Q: What does HSE06 + transition-state theory with a kT/h prefactor give for a regular O atom near the interface of HfO2/SiO2 on Si(001) (2.2 Å into the amorphous SiO2 from interface 4, the lower (001) face of Si against SiO2, total charge +1, reaction: H in a bond of the channel → H on the interface's O) (remark: one path at one site in one model; not checked against measurements)?
A: The log10(k_f/s⁻¹) with zero-point energy correction at 125 °C is -0.3, the log10(k_f/s⁻¹) with zero-point energy correction at 400 °C is 5.3, the log10 of the ZPE-corrected reverse rate constant in s⁻¹ at 125 °C is -0.6 and the log10 of the ZPE-corrected reverse rate constant in s⁻¹ at 400 °C is 5.2.

Task: estimate the RPBE//rev-vdW-DF2 result for *CH4 → *CH3 + *H on CoSi2(111) (Si-terminated) (remark: the barrier may be too low, as DFT didn't follow the whole path).
Answer: transition-state energy relative to the adsorbed reactant 1.57 eV and E_TS − E(gas-phase reactant) 1.62 eV

Task: estimate the rev-vdW-DF2//r2SCAN+rVV10 result for the reaction Ti(CH3)3* + F* + Al(CH3)3(g) → Ti(CH3)4* + AlF(CH3)2(g) at a top Ti atom (originally bonded to 4 O and 2 F) on fluorinated anatase TiO2(101) at 10.3 F/nm² (1.16 nm² surface cell) (remark: not checked against measurements; a state may be metastable).
Answer: energy change on ligand uptake 0.26 eV

Q: What does ωB97M-V//ωB97X-D3(BJ) give for the gas-phase dissociation RhMe2⁺ → RhMe + CH3⁺ (remark: not checked against measurements; a ground state's spin is unsure)?
A: The fragmentation energy at 0 K is 4.04 eV.

Task: estimate the r2SCAN+rVV10//rev-vdW-DF2 result for the reaction WBr5(g) → W(s) + 5/2 Br2(g) (remark: this method missed its lab check, putting depositions too far uphill).
Answer: ΔE_elec of reaction 3.61 eV, free energy change of the reaction at 200 °C, 1 bar of each gas 2.70 eV, free energy change of the reaction at 300 °C, 1 bar of each gas 2.53 eV and free energy change of the reaction at 400 °C, 1 bar of each gas 2.36 eV

Q: What does HSE06 give for interstitial C in diamond cubic Si [Fd-3m] (in its lowest form at each charge)?
A: The formation energy relative to the unstrained crystal at -1.5% hydrostatic volume strain, charge -1, Fermi energy at the valence band edge is 54 meV, the formation energy relative to the unstrained crystal at +1.5% hydrostatic volume strain, charge -1, Fermi energy at the valence band edge is -55 meV, the change in defect formation energy at -2% biaxial strain in the (001) plane, most favorable orientation, charge state -1, Fermi level at the VBM is -420 meV, the formation energy at -1% strain under [110] uniaxial stress relative to the unstrained crystal, charge state -1, energetically most favourable orientation, Fermi level at the valence band maximum is -196 meV and the formation energy at +1% strain under [110] uniaxial stress relative to the unstrained crystal, charge state -1, energetically most favourable orientation, Fermi level at the valence band maximum is -114 meV.

Q: What does r2SCAN+rVV10 give for an inhibitor layer of butylamine (bound by BuNH2 + OH* → C4H10N* + H2O) on amorphous SiO2 with 4.1 OH per nm² (1.45 nm² cell) (remark: this method missed its lab check on layers' densities and losses; one patch of a glass that a learned potential made; the full layer is unfavourable at 200 °C and 100 Pa; the slab has a lower form; this layer may not form)?
A: The ΔE_rxn per added molecule, 2.8 → 3.4 nm⁻² is 0.37 eV and the ΔE_rxn per added molecule, 3.4 → 4.1 nm⁻² is 0.93 eV.

Q: What does r2SCAN give for an O atom (bonded to 2 In, 1 Ga and 1 Zn; to 1 In, 1 Ga and 1 Zn without the defect; 2.89 Å from the defect) at an O vacancy holding one H (charge +1; as H on metal; the missing O was bonded to 2 In and 2 Ga; nearest metals Ga at 1.9 Å, In at 2.2 Å, Ga at 2.6 Å, In at 2.8 Å and In at 3.5 Å) in a-InGaZnO4 model prepared by cooling at 270 K/ps (remark: not checked against measurements; a learned potential made the glass; without the cell's charged background, about 0.2 eV higher per unit of positive charge; with the core hole its sign may differ)?
A: The ΔE_B(O 1s, initial state) with respect to the pristine-film O average is 0.17 eV and the O 1s binding energy shift in the initial-state approximation, relative to the same atom without the defect is 0.51 eV.

Task: estimate the LDA result for rutile TiO2 with 1 Be for Ti and 1 W for Ti in 8 formula units (lowest arrangement found, stress-free, space group P1, the ideal rutile cell's axes a ≤ b) (remark: the same calculation in r2SCAN+rVV10 missed its lab check; the rutile cell is partly reconstructed; the cell is polar, so this may be a frozen ferroelectric's response; undoped rutile TiO2 comes out much too soft).
Answer: frequency of the a-polarised soft phonon 206 cm-1, soft phonon frequency for polarization along b 139 cm-1, frequency of the soft mode polarized along c 264 cm-1, ratio of the soft-mode dielectric strength to the ionic permittivity along a 0.14, Δε_soft/ε_ion along b 0.43 and Δε_soft/ε_ion along c 0.17

Q: What does optB88-vdW//rev-vdW-DF2 give for Ru(CH2CHCHCH)(PhEt) adsorbed on Ru(0001) (PhEt: ethylbenzene) (remark: the same calculation in rev-vdW-DF2 missed its lab check)?
A: The formation energy relative to Ru(s), CH4(g) and H2(g) is 9.47 eV.

Q: What does r2SCAN+rVV10 give for rs-MgO (16-f.u. supercell, 4 Mg replaced with Be) (one special quasirandom structure, (111) film biaxially strained by 0%, space group P1, pseudocubic a ≤ b ≤ c) (remark: not checked against measurements; for one orientation of the dopants)?
A: The lattice constant a is 4.143 angstrom, the b lattice parameter is 4.151 angstrom, the c is 4.178 angstrom, the volume per formula unit is 17.94 Å3 and the largest absolute difference between a cell angle and 90° is 1.5 degrees.

Q: What does transition-state theory on rev-vdW-DF2//r2SCAN+rVV10 give for the reaction [C6H5S]* + HfCp(NMe2)3 → NMe2* + [C6H5S]Hf(C5H5)(NMe2)2 (HfCp(NMe2)3 = (cyclopentadienyl)tris(dimethylamido)hafnium) at a full inhibitor layer of benzenethiol (bound by PhSH → C6H5S* + ½ H2; 5.4 per nm²) on clean copper (111) surface (in-plane cell area 1.48 nm², pressure of the gas 10 Pa) (remark: not checked against measurements; a surface atom is drawn up, over an unknown barrier; with estimated vibrations)?
A: The Arrhenius activation energy of the gaseous product's desorption step, 250 °C is 1.55 eV and the base-10 logarithm of the product desorption rate constant in s⁻¹ at 250 °C is 3.2.